Calculated properties

polar orthorhombic Hf0.5Zr0.5O2 (space group 29) with cation-site Sc at 12.5% and compensating O vacancies on 3.12% of the O sublattice, (111) film, 0% epitaxial strain, one Hf14Zr14Sc4O62 SQS supercell by HSE06 on r2SCAN+rVV10 geometries (remark: not checked against measurements) => theoretical energy band gap (counting any defect levels) 5.24 eV
tetragonal (P42/nmc) HfO2 with Be on 3.12% of the cation sites and compensating vacancies on 1.56% of the O sites, clamped to the polar phase's (111) plane at 0% biaxial strain, in its own lowest orientation, one quasi-random Hf31BeO63 cell by GGA-PBEsol (remark: not checked against measurements; the tetragonal cell is distorted, and is tetragonal only on average; the atoms moved further after the cell was relaxed, which leaves some stress) => theoretical energy band gap (counting any defect levels) 4.41 eV
periodic (001) heterostructure of alternating B1-phase MgO and BeO layers, layer thicknesses of 1 and 1 cation planes, stress-free P21 structure by HSE06 on r2SCAN+rVV10 geometries (remark: not checked against measurements; the rock-salt cell is probably only metastable) => theoretical energy band gap 6.69 eV
wurtzite ZnO alloyed with Cd at 8.33% of the cation sites, stress-free, single Zn44Cd4O48 special quasirandom structure, collective polarization reversal through the hexagonal-BN-like intermediate by HSE06 on r2SCAN+rVV10 geometries => theoretical energy band gap (at the transition state) 2.51 eV
wurtzite Al0.83Sc0.17N alloyed with Lu at 4.17% of the cation sites, zero pressure, one Al38Sc8Lu2N48 SQS by HSE (remark: this method missed its lab check) => theoretical energy band gap (counting any defect levels) 5.06 eV
wurtzite Al0.67Sc0.33N with Be on 8.33% of the cation sites and O on 8.33% of the anion sites, stress-free, one quasi-random Al28Sc16Be4N44O4 cell, uniform polarization reversal through the layered hexagonal structure by HSE06 on r2SCAN+rVV10 geometries => theoretical energy band gap (at the transition state) 2.84 eV
3R-stacked bilayer MoS2 (AbA BcB), biaxial strain of +4%, stacking sequence read from the bottom up, capital letters denote anions by optB86b-vdW (remark: not checked against measurements) => theoretical energy band gap 0.46 eV
5-layer WSe2 with AbA BcB AbA CaC AcA stacking, site letters run upward through the stack, cations lowercase and anions uppercase by HSE06 on r2SCAN+rVV10 geometries (remark: not checked against measurements) => theoretical energy band gap 1.62 eV
antipolar orthorhombic (Pbca) HfO2 with Mn on 3.12% of the cation sites and compensating vacancies on 1.56% of the O sites, stress-free, one quasi-random Hf31MnO63 cell by r²SCAN (remark: not checked against measurements) => theoretical energy band gap (counting any defect levels) 2.45 eV
HfO2 (Pca2₁), lattice-matched to the polar phase's (001) plane under +3% biaxial strain, in its own preferred orientation by energy by GGA-PBEsol (remark: not checked against measurements) => theoretical energy band gap 4.29 eV
rock salt GaN with Y on 4.17% of the cation sites, stress-free, one quasi-random Ga46Y2N48 cell by HSE06 on r2SCAN+rVV10 geometries (remark: this method missed its lab check) => theoretical energy band gap (counting any defect levels) 1.78 eV
wurtzite GaN with 50% Sc on the cation sublattice, the Sc atoms filling neighboring basal planes in turn, Ga24Sc24N48 cell relaxed to zero stress, spatially uniform P reversal passing through the layered hexagonal configuration by HSE06 on r2SCAN+rVV10 geometries => theoretical energy band gap (at the transition state) 2.81 eV
antipolar orthorhombic (Pbca) HfO2 with La on 12.5% of the cation sites and Mo on 6.25% of the cation sites, stress-free, one quasi-random Hf26La4Mo2O64 cell by r²SCAN (remark: not checked against measurements) => theoretical energy band gap (counting any defect levels) 2.01 eV
antipolar Pbca-ZrO2 with 6.25% of the host cations replaced by aluminum and 1.56% of the oxygen sites left vacant to compensate, on a (111) polar-phase template at 0% epitaxial strain, in its own energetically favored orientation, one Zr30Al2O63 quasirandom configuration by HSE06 on r2SCAN+rVV10 geometries (remark: not checked against measurements) => theoretical energy band gap (counting any defect levels) 5.26 eV
tetragonal (P42/nmc) Hf0.5Zr0.5O2 with Ge on 6.25% of the cation sites and uncompensated vacancies on 1.56% of the O sites, stress-free, one quasi-random Hf15Zr15Ge2O63 cell by r²SCAN (remark: not checked against measurements; the tetragonal cell is distorted, and is tetragonal only on average) => theoretical energy band gap (counting any defect levels) 3.18 eV
charge-compensated Ga/Sc co-doped polar orthorhombic ZrO2 (Pca2_1) with Ga on 6.25% and Sc on 6.25% of cation sites and vacancies on 3.12% of O sites, cell relaxed to zero stress, single Zr28Ga2Sc2O62 SQS, lowest-energy polarization inversion path found with no imposed uniformity, 32 f.u. by HSE06 on r2SCAN+rVV10 geometries (remark: the polar phase is strongly distorted) => theoretical energy band gap (at the transition state) 4.51 eV
180° wall between polar domains on the (21-30) plane of wurtzite SiC, an IDB* broken by a kink at every 2.5 cells, which steps forward by shifting these kinks along, with both directions across the polar axis strained by +4% by HSE06 on r2SCAN+rVV10 geometries (remark: not checked against measurements; small changes of the gap are unreliable) => theoretical energy band gap (of a single domain, on the supercell's k-mesh) 3.30 eV, theoretical energy band gap (with the walls, on the supercell's k-mesh) 3.20 eV, VBM energy measured from the VBM of a single domain 0.09 eV, conduction band edge energy referenced to the single-domain conduction band edge -0.01 eV
polar orthorhombic Hf0.5Zr0.5O2 (space group 29) with cation-site Sc at 6.25% and compensating O vacancies on 1.56% of the O sublattice, biaxially strained (-2%) (001) film, single Hf15Zr15Sc2O63 SQS, coherent polarization reversal, O-crossing path through Pbcm (cation planes traversed) by HSE06 on r2SCAN+rVV10 geometries => theoretical energy band gap (at the transition state) 4.81 eV
charge-compensated La/Y co-doped polar orthorhombic ZrO2 (Pca2_1) with La on 3.12% and Y on 3.12% of cation sites and vacancies on 1.56% of O sites, fully relaxed at zero stress, one Zr30LaYO63 special quasirandom structure, uniform switching path that exchanges the polar and spacer layers by HSE06 on r2SCAN+rVV10 geometries => theoretical energy band gap (at the transition state) 5.08 eV
rs-Al0.67Sc0.33N with 2.08 cation% Mg and 2.08 cation% Hf, zero pressure, one Al30Sc16HfMgN48 SQS by LDA (remark: the same calculation in HSE06 missed its lab check) => theoretical energy band gap (counting any defect levels) 1.11 eV
a (100) superlattice of rutile TiO2 and ZrO2, 2 and 2 cation planes in turn, stress-free, space group Pc by LDA (remark: not checked against measurements) => theoretical energy band gap 2.36 eV
perovskite-phase GdScO3, (001) film, -3% epitaxial strain, P21/m structure by HSE06 on r2SCAN+rVV10 geometries (remark: not checked against measurements; 4f levels left out) => theoretical energy band gap 6.10 eV
tetragonal (P42/nmc) ZrO2:Sc with Sc at a cation-site fraction of 6.25% and compensating V_O at an O-site fraction of 1.56%, on a (001) polar-phase template at -2% epitaxial strain, in its own energetically favored orientation, one Zr30Sc2O63 quasirandom configuration by HSE06 on r2SCAN+rVV10 geometries (remark: not checked against measurements) => theoretical energy band gap (counting any defect levels) 5.57 eV
wurtzite Al0.75Sc0.25N alloyed with Y at 2.08% of the cation sites, zero pressure, one Al35Sc12YN48 SQS by HSE (remark: this method missed its lab check) => theoretical energy band gap (counting any defect levels) 4.79 eV
tetragonal (P42/nmc) phase of HfO2 with cation-site Al on 3.12% of cation sites and anion-site F on 1.56% of anion sites, zero pressure, one Hf31AlO63F SQS by GGA-PBEsol (remark: not checked against measurements; the tetragonal cell is distorted, and is tetragonal only on average; the atoms moved further after the cell was relaxed, which leaves some stress) => theoretical energy band gap (counting any defect levels) 4.47 eV
polar orthorhombic (Pca21) HfO2 with Si on 6.25% of the cation sites, with the dopants filling adjacent cation planes in turn, normal to the polar phase's b axis, stress-free, Hf30Si2O64 cell, uniform polarization reversal through the tetragonal structure by HSE06 on r2SCAN+rVV10 geometries => theoretical energy band gap (at the transition state) 6.17 eV
polar orthorhombic ZrO2 (space group 29) with cation-site Bi at 18.8% and compensating O vacancies on 4.69% of the O sublattice, zero pressure, one Zr26Bi6O61 SQS by HSE (remark: not checked against measurements; a more distorted form of the stress-free polar phase is lower) => theoretical energy band gap (counting any defect levels) 3.68 eV
(Zn, O)-codoped zb-AlN (Zn on 2.08% of cation sites, O on 2.08% of anion sites), zero pressure, one Al47ZnN47O SQS by HSE06 on r2SCAN+rVV10 geometries (remark: this method missed its lab check) => theoretical energy band gap (counting any defect levels) 4.22 eV
Ruddlesden-Popper Sr3Ti2O7 with 2 Ti replaced by Zr per 2 formula units, lowest-energy configuration found, zero stress, space group P21 by GGA-PBEsol (remark: not checked against measurements) => theoretical energy band gap 2.64 eV
wurtzite AlN with Ca on 2.08% of the cation sites and O on 2.08% of the anion sites, stress-free, one quasi-random Al47CaN47O cell by HSE (remark: this method missed its lab check) => theoretical energy band gap (counting any defect levels) 5.26 eV
cubic (zinc blende) Al0.75Sc0.25N with 18.8 cation% substitutional Be and compensating N vacancies (6.25% of N sites), zero pressure, one Al27Sc12Be9N45 SQS by HSE06 on r2SCAN+rVV10 geometries (remark: this method missed its lab check) => theoretical energy band gap (counting any defect levels) 2.44 eV
tetragonal (P42/nmc) ZrO2 with Ga on 12.5% of the cation sites and Nb on 12.5% of the cation sites, stress-free, one quasi-random Zr24Ga4Nb4O64 cell by r2SCAN+rVV10 (remark: not checked against measurements; the tetragonal cell is distorted, and is tetragonal only on average) => theoretical energy band gap (counting any defect levels) 3.47 eV